[HSE06 on r2SCAN geometries] non-crystalline Ga-Zn oxide of metal composition Ga:Zn = 2:1, H atom (of a hydroxyl; nearest O at 0.984 and 1.88 Å; its O has Zn at 1.94 Å (which has 4 O), Zn at 2.03 Å (3 O), Zn at 2.10 Å (4 O)) at interstitial H (charge -1; as a hydroxyl; nearest metals Zn at 2.6 Å, Zn at 2.6 Å, Zn at 2.6 Å, Zn at 2.7 Å and Zn at 2.7 Å) (remark: such values missed their lab check, which had only other elements; a learned potential made the glass; metals trap two of the electrons, and in HSE06 such forms are almost never as stable as charge +1; includes a lasting rearrangement of the glass): ²H quadrupolar coupling constant (C_Q) = 0.236 MHz, quadrupole asymmetry parameter η = 0.01
[HSE06 on r2SCAN geometries] melt-quenched amorphous InGaZnO4 (quench rate 3 K/ps), H atom (of a hydroxyl; nearest O at 0.988 and 1.87 Å; its O has Zn at 1.99 Å (which has 4 O), Zn at 2.07 Å (4 O), Zn at 2.08 Å (5 O)) at interstitial H (charge -1; as a hydroxyl; nearest metals Zn at 2.3 Å, Zn at 2.6 Å, Zn at 2.6 Å, In at 2.7 Å and Zn at 2.9 Å) (remark: such values missed their lab check, which had only other elements; a learned potential made the glass; metals trap two of the electrons, and in HSE06 such forms are almost never as stable as charge +1; includes a lasting rearrangement of the glass): ²H quadrupolar coupling constant (C_Q) = 0.228 MHz, quadrupole asymmetry parameter η = 0.07
[DFT-r2SCAN] amorphous In-Ga-Zn-O (In:Ga:Zn = 1:3:2), H atom (of a hydroxyl; nearest O at 0.993 and 1.66 Å; its O has Ga at 1.91 Å (which has 4 O), Ga at 1.95 Å (4 O)) at interstitial H (charge +1; as a hydroxyl; nearest metals Ga at 2.4 Å, Ga at 2.5 Å, Ga at 2.5 Å, Ga at 2.7 Å and In at 3.2 Å) (remark: such values missed their lab check, which had only other elements; a learned potential made the glass): ²H quadrupolar coupling constant (C_Q) = 0.207 MHz, quadrupole asymmetry parameter η = 0.11
[DFT-r2SCAN] amorphous In-Ga oxide (In:Ga = 1:1), H atom (neighbours Ga at 1.58 Å (which has 3 O), In at 2.02 Å (5 O); nearest O at 2.51 and 2.64 Å) at an O vacancy holding one H (charge -1; as H on metal; the missing O was bonded to 3 In and 1 Ga; nearest metals In at 2.0 Å, Ga at 2.1 Å, In at 2.2 Å, In at 2.4 Å and Ga at 3.2 Å) (remark: such values missed their lab check, which had only other elements; a learned potential made the glass; it may ionize in a larger cell; metals trap two of the electrons, and in HSE06 such forms are almost never as stable as charge +1): ²H quadrupolar coupling constant (C_Q) = 0.093 MHz, quadrupole asymmetry parameter η = 0.05
[HSE06 on r2SCAN geometries] non-crystalline In-Ga oxide of metal composition In:Ga = 1:2, H atom (neighbours Ga at 1.59 Å (which has 3 O), In at 2.31 Å (5 O); nearest O at 2.60 and 2.70 Å) at an O vacancy holding two H (charge +2; as one H on metal and a hydroxyl; the missing O was bonded to 1 In and 2 Ga; nearest metals Ga at 1.8 Å, In at 2.1 Å, Ga at 2.2 Å, In at 3.3 Å and Ga at 3.6 Å) (remark: such values missed their lab check, which had only other elements; a learned potential made the glass; the structure isn't a minimum in HSE06): ²H quadrupolar coupling constant (C_Q) = 0.072 MHz, quadrupole asymmetry parameter η = 0.08
[HSE06 on r2SCAN geometries] amorphous In-Ga-Zn-O (In:Ga:Zn = 1:1:4), H atom (neighbours Zn at 1.69 Å (which has 3 O), Zn at 1.77 Å (3 O), In at 2.34 Å (4 O); nearest O at 2.73 and 2.75 Å) at an O vacancy holding one H (charge +1; as H on metal; the missing O was bonded to 1 In and 3 Zn; nearest metals Zn at 1.7 Å, Zn at 1.9 Å, In at 2.2 Å, Zn at 2.5 Å and Ga at 3.6 Å) (remark: such values missed their lab check, which had only other elements; a learned potential made the glass): ²H quadrupolar coupling constant (C_Q) = -0.042 MHz, quadrupole asymmetry parameter η = 0.87
[HSE06 on r2SCAN geometries] amorphous In-Ga-Zn-O (In:Ga:Zn = 2:2:1), H atom (of a hydroxyl; nearest O at 0.969 and 2.32 Å; its O has Zn at 1.99 Å (which has 4 O), In at 2.26 Å (6 O), In at 2.47 Å (4 O)) at interstitial H (charge -1; as a hydroxyl; nearest metals Zn at 2.2 Å, In at 2.5 Å, In at 2.6 Å, Ga at 2.7 Å and Zn at 2.7 Å) (remark: such values missed their lab check, which had only other elements; a learned potential made the glass; metals trap two of the electrons, and in HSE06 such forms are almost never as stable as charge +1; includes a lasting rearrangement of the glass): ²H quadrupolar coupling constant (C_Q) = 0.295 MHz, quadrupole asymmetry parameter η = 0.03
[HSE06 on r2SCAN geometries] amorphous In-Ga-Zn-O (In:Ga:Zn = 4:2:3), H atom (neighbours In at 1.84 Å (which has 5 O), Ga at 1.87 Å (4 O); nearest O at 2.43 and 2.47 Å; H at 2.16 Å) at an O vacancy holding two H (charge 0; as two H on metals; the missing O was bonded to 3 In and 1 Zn; nearest metals Zn at 2.1 Å, In at 2.2 Å, In at 2.3 Å, In at 2.5 Å and Zn at 3.1 Å) (remark: such values missed their lab check, which had only other elements; a learned potential made the glass; the sign means little, as η is near 1): ²H quadrupolar coupling constant (C_Q) = 0.034 MHz, quadrupole asymmetry parameter η = 0.96
[HSE06 on r2SCAN geometries] amorphous In-Ga-Zn oxide (In:Ga:Zn = 1:1:2), H atom (neighbours Zn at 1.80 Å (which has 3 O), In at 1.80 Å (3 O); nearest O at 2.85 and 2.96 Å) at an O vacancy holding two H (charge +2; as one H on metal and a hydroxyl; the missing O was bonded to 1 In, 1 Ga and 2 Zn; nearest metals In at 2.0 Å, Zn at 2.2 Å, Zn at 2.4 Å, Ga at 2.6 Å and Zn at 3.5 Å) (remark: such values missed their lab check, which had only other elements; a learned potential made the glass; includes a lasting rearrangement of the glass): ²H quadrupolar coupling constant (C_Q) = 0.054 MHz, quadrupole asymmetry parameter η = 0.49
[DFT-r2SCAN] amorphous In-Ga-Zn oxide (In:Ga:Zn = 2:1:1), H atom (neighbours Ga at 1.60 Å (which has 3 O), In at 2.21 Å (4 O); nearest O at 2.82 and 2.87 Å) at an O vacancy holding one H (charge +1; as H on metal; the missing O was bonded to 1 In, 1 Ga and 1 Zn; nearest metals Ga at 1.8 Å, In at 2.3 Å, Zn at 2.6 Å, Ga at 3.3 Å and Zn at 3.5 Å) (remark: such values missed their lab check, which had only other elements; a learned potential made the glass): ²H quadrupolar coupling constant (C_Q) = 0.068 MHz, quadrupole asymmetry parameter η = 0.22
[HSE06 on r2SCAN geometries] a-In2O3, H atom (neighbours In at 1.93 Å (which has 5 O), In at 2.00 Å (5 O), In at 2.41 Å (5 O); nearest O at 2.78 and 2.80 Å) at an O vacancy holding two H (charge +2; as one H on metal and a hydroxyl; the missing O was bonded to 4 In; nearest metals In at 1.9 Å, In at 2.2 Å, In at 2.3 Å, In at 2.5 Å and In at 3.7 Å) (remark: such values missed their lab check, which had only other elements; a learned potential made the glass): ²H quadrupolar coupling constant (C_Q) = 0.054 MHz, quadrupole asymmetry parameter η = 0.20
[HSE06 on r2SCAN geometries] amorphous In-Ga-Zn-O (In:Ga:Zn = 1:3:6), H atom (neighbours Ga at 1.55 Å (which has 3 O); nearest O at 2.67 and 2.73 Å) at an O vacancy holding two H (charge 0; as two H on metals; the missing O was bonded to 1 Ga and 3 Zn; nearest metals Zn at 2.0 Å, Zn at 2.1 Å, Ga at 2.6 Å, Zn at 2.8 Å and Zn at 3.3 Å) (remark: such values missed their lab check, which had only other elements; a learned potential made the glass): ²H quadrupolar coupling constant (C_Q) = 0.076 MHz, quadrupole asymmetry parameter η = 0.02